Calculated properties

MnPt4CoNi3 in No. 44, (001)-plane biaxial strain: +3% by r2SCAN → magnetic moment 1.04 Bohr magnetons per atom
Zn3SeTe2 in No. 21 by PBEsol → computed electronic band gap 0.35 eV
GdNiPd3In in No. 160 by r2SCAN → mean density of states in a window of roughly ±0.2 eV centred on E_F 0.506 states/eV per atom, spin polarization near the Fermi level 12.65 %, largest atomic spin magnetic moment 6.825 Bohr magnetons
YScGa2N4 in No. 119 by r2SCAN → ΔE_f -1.05 eV/atom
TiPt7 in No. 139 by BEEF-vdW → mean density of states in a window of roughly ±0.2 eV centred on E_F 0.968 states/eV per atom
Pt4NiAl2Ru3 in No. 38 by r²SCAN-L (remark: doubtful: it includes the strain energy of another functional's geometry) → ΔE_f -0.31 eV/atom
InSe in C2/m, -1.5% biaxial strain in the (100) plane by rVV10 (remark: doubtful: it relaxed to a cell whose proportions differ from the given one's by over 8%) → hole eff. mass (directional harmonic avg.) 0.243 m0, strain energy E_s 2.091 meV/atom, average in-plane normal stress (+ tensile, − compressive) -0.822 GPa [experimental value: unstrained InSe (hexagonal): hole mass = 0.5 m_e (in the basal plane)]
Cu5Hg in No. 65 by MACE-MPA-0 (machine-learned potential) → ΔE_f 0.10 eV/atom
Tl2Ga2S3Se in R3m by LDA (remark: doubtful: it includes the strain energy of another functional's geometry) → ΔE_f -0.42 eV/atom
VWB2 in Amm2 by HSE06 → mean density of states in a window of roughly ±0.2 eV centred on E_F 0.322 states/eV per atom, average Fermi velocity 6.413 10⁵ m/s
Cu2PbS3 in No. 9 by PET-OMAD-S (machine-learned potential) → lowest ω_opt(Γ) (< 0 if imaginary) 38.05 cm^-1
LaBiO4 in No. 15 by HSE06 → computed electronic band gap 2.63 eV